First-principles data

formula & symmetry & system & functional & remark & result & experimental value \\
\hline
CsRb$_{3}$N$_{6}$I$_{2}$ & No. 75 & - & HSE06 hybrid DFT & doubtful & electron effective mass m* 0.69 m_e & - \\
CdSnAsSb & No. 8 & - & rev-vdW-DF2 & - & volume per atom 33.0 Å^3/atom & - \\
CoPt$_{8}$ & No. 139 & - & r2SCAN+rVV10 & - & density of states within about 0.2 eV of the Fermi energy 1.026 states/eV per atom; spin polarization near E$_{F}$ -17.42 %; maximum local spin moment 2.334 μB & - \\
GdAgO$_{2}$ & No. 166 & - & GGA-PBEsol & - & heat of formation -2.23 eV/atom & - \\
CsNaOsO$_{4}$ & No. 82 & - & GGA-PBEsol & - & bulk elastic modulus 16 GPa & - \\
Mg4HfAg & P4/mmm & - & AM05+SOC & - & density of states within about 0.2 eV of the Fermi energy 0.562 states/eV per atom & - \\
IrRh$_{7}$ & No. 225 & - & GGA-PBEsol & - & density of states within about 0.2 eV of the Fermi energy 1.259 states/eV per atom; Hill-averaged shear modulus G$_{H}$ 185.9 GPa; Hill-averaged Young's modulus 464.4 GPa; elastic tensor component C$_{11}$ 495.0 GPa; elastic tensor component C$_{12}$ 215.1 GPa; elastic tensor component C$_{44}$ 224.8 GPa & - \\
FrCs$_{3}$Cl$_{4}$ & No. 65 & - & N12 & - & lowest zone-center optical phonon frequency (negative if imaginary) 31.40 1/cm; average high-frequency dielectric constant 2.342; directionally averaged long-wavelength refractive index 1.530 & - \\
Ag3TaSSe3 & R3m & -1.5% biaxial strain in the (0001) plane & DD-RSH-CAM & - & calculated energy gap 3.21 eV & - \\
Ta$_{3}$Cu$_{2}$ & No. 139 & 4 GPa & GGA-PBEsol & - & calculated energy gap 0.00 eV & - \\
MnAu$_{2}$ & No. 139 & - & TPSS & - & magnetic moment per atom 1.36 μB per atom & saturation moment per atom 1.16 μB (tetragonal, in a saturating field, field-induced ferromagnetic state, extrapolated to infinite field and 0 K, magnetization) \\
SrAg$_{2}$Al$_{3}$ & No. 191 & - & HSE06 hybrid DFT & - & density of states within about 0.4 eV of the Fermi energy 0.242 states/eV per atom & - \\
SrZnSn & No. 194 & - & GGA-PBEsol & doubtful & ab-plane electron-phonon resistivity at 300 K 49.79 micro-ohm cm; c-axis resistivity due to electron-phonon scattering at 300 K 242.8 micro-ohm cm; EPC constant λ 0.227; mean free path of electrons at 300 K 25.26 nm & - \\
AlB4N5 & I-4m2 & at 5 GPa & HSE06 hybrid DFT & - & calculated minimum direct band gap 5.109 eV & - \\
SrAu$_{2}$AgGe & No. 44 & - & PET-MAD-S 1.6 (machine-learned potential) & without LO-TO splitting & highest optical phonon frequency at Γ 211 1/cm & - \\
V3Mn6Al2Ga & Immm & - & r2SCAN+rVV10 & doubtful & density of states within about 0.4 eV of the Fermi energy 0.449 states/eV per atom; spin polarization near E$_{F}$ 11.39 %; maximum local spin moment 3.395 μB & - \\
CaAuLi & No. 44 & in the CaAuAg lattice & LAK & - & density of states within about 0.2 eV of the Fermi energy 0.426 states/eV per atom & - \\
Ti$_{2}$InO & No. 194 & - & MACE-MPA-0 (machine-learned potential) & - & elastic tensor component C$_{44}$ 67.88 GPa; Poisson's ratio (Voigt–Reuss–Hill average) 0.319; aggregate compressional wave velocity V$_{P}$ 5.598 km/s; speed of sound (shear waves, polycrystal) 2.888 km/s; Debye temperature from elastic constants 394.8 K & - \\
ZrBr4 & P2/c & - & rVV10 & - & volume per atom 32.2 Å^3/atom & - \\
Sc$_{4}$PAsBi$_{2}$ & No. 10 & - & MACE-MPA-0 (machine-learned potential) & - & heat of formation -1.04 eV/atom & - \\
TaTi2N3 & R32 & - & GGA-PBEsol & - & bulk elastic modulus 303 GPa & - \\
ScGaAl$_{2}$N$_{4}$ & No. 111 & - & DFT-LDA & - & reciprocal of the direction-averaged inverse hole effective mass 2.762 m_e & - \\
TaPt & No. 123 & - & PET-OMAD-S (machine-learned potential) & - & bulk elastic modulus 236 GPa & - \\
SnPb$_{3}$F$_{4}$Br$_{4}$ & No. 8 & uniaxial strain ε = -1.6% along [010] & HSE06 hybrid DFT & - & calculated minimum direct band gap 3.330 eV & - \\